First-principles data

Formula  Space group  Case  Theory  Calculated band-gap energy [eV]
Na2SnGeF4Br2  Pm  -  DD-r²SCANH  5.59
Fr$_4$CuBr$_3$  Cmmm  -  MS1  2.50
Bi$_4$S$_3$  C2/m  -  r²SCAN+D3(BJ)  0.00
MgSc4Al5  P4/mmm  (110) surface, 6.7 Å film  hybrid DFT (HSE06)  0.00
SrPd2Sb  Pnma  (100) surface, 11.6 Å film  HISS+SOC  0.00
GaAl2PAs2  Immm  (100) surface, 5.4 Å film  DFT (PBEsol)  0.00
LaPtInGa$_2$  P4/nmm  (100) face, film thickness 8.8 Å  hybrid DFT (HSE06)  0.00
Sc$_2$TeS  R3m  -  hybrid DFT (HSE06)  0.00